DFT results

Calculations on cubic SiC<sub>7</sub> (P-43m) ((001)-plane biaxial strain: +0.8%) with GFN1-xTB (tight binding) yield an elastic strain energy of 2.038 meV/atom and a mean biaxial stress (tension positive) of 5.807 GPa.
Calculations on rhombohedral Al<sub>2</sub>NP (R3m) ((0001)-plane biaxial strain: -1.5%) with GGA-PBE yield an elastic strain energy of 4.744 meV/atom and a mean biaxial stress (tension positive) of -3.128 GPa.
With SevenNet-l3i5 (machine-learned potential), we obtain for orthorhombic cobalt monoarsenide (CoAs) (Pnma) ((001)-plane biaxial strain: -1.5%) an elastic strain energy of 3.424 meV/atom and a mean biaxial stress (tension positive) of -2.709 GPa.
Calculations on monoclinic In<sub>2</sub>Sc<sub>5</sub>N<sub>7</sub> (C2/m) ((001)-plane biaxial strain: -0.75%) with r²SCAN yield an elastic strain energy of 2.111 meV/atom and a mean biaxial stress (tension positive) of -3.503 GPa.
Calculations on hexagonal NbTa<sub>2</sub>N<sub>3</sub> (P-62m) (-1.5% (0001) biaxial strain, out-of-plane dimension fixed) with PET-MAD-S 1.6 (machine-learned potential) yield an elastic strain energy of 10.89 meV/atom and a mean biaxial stress (tension positive) of -11.23 GPa.
With GGA-PBE, we obtain for 2H-zinc(II) sulfide ((0001)-plane biaxial strain: -2.4%) an elastic strain energy of 11.85 meV/atom and a mean biaxial stress (tension positive) of -3.749 GPa.
Calculations on tetragonal AlCuTi<sub>2</sub> (P4/mmm) (+1% (001) biaxial strain, out-of-plane dimension fixed) with PET-OMAD-S (machine-learned potential) yield an elastic strain energy of 1.893 meV/atom and a mean biaxial stress (tension positive) of 2.131 GPa.
Calculations on orthorhombic ordered Zr<sub>0.75</sub>Ti<sub>0.25</sub>O<sub>2</sub> (Amm2) (ε_[100] = -0.5%, uniaxial) with GGA-PBE yield an elastic strain energy of 0.141 meV/atom and a uniaxial stress (tension positive) of -0.692 GPa.
With PET-OMat-S (machine-learned potential), we obtain for tetragonal ordered Ge<sub>0.25</sub>Si<sub>0.75</sub> (P-4m2) ((001)-plane biaxial strain: -3%) an elastic strain energy of 18.99 meV/atom and a mean biaxial stress (tension positive) of -4.928 GPa.
Calculations on beta-iron monoboride ((001)-plane biaxial strain: -1%) with MACE-MPA-0 (machine-learned potential) yield an elastic strain energy of 2.415 meV/atom and a mean biaxial stress (tension positive) of -5.069 GPa.
Calculations on orthorhombic palladium monogermanide (ε_[001] = -2.25%, uniaxial) with GGA-PBE yield an elastic strain energy of 2.534 meV/atom and a uniaxial stress (tension positive) of -1.962 GPa.
With SevenNet-l3i5 (machine-learned potential), we obtain for tetragonal Al<sub>4</sub>Ni<sub>2</sub>PtCo (I4/mmm) ((001)-plane biaxial strain: -1%) an elastic strain energy of 0.517 meV/atom and a mean biaxial stress (tension positive) of -0.617 GPa.